Simulation summary

B20 NiSi (space group P213), +1% uniaxial strain along [001]
functional: DFT-PBE
theoretical density: 6.239 g/cm^3
average nearest-neighbour interatomic distance: 2.366 Å
shortest Si–neighbor distance in the first coordination shell: 2.366 Å
distance from Si to its farthest first-shell neighbor: 2.463 Å
mean lateral strain ε_lat: -0.410 %
observed: unstrained NiSi (orthorhombic, Pnma): density 5.92 g/cm³ (theoretical density)

Au
functional: DFT-PBEsol
theoretical density: 19.30 g/cm^3
average nearest-neighbour interatomic distance: 2.883 Å
unit cell dimension a: 4.077 Å
average Au-site bond length (12 nearest neighbors): 2.883 Å
observed: density 19.3 g/cm³ (pure), a = 4.079 Å (cubic, 300 K)